GGA-PBEsol run on CaB₂C₂ in I4/mcm finished: computed energy gap = 0.39 eV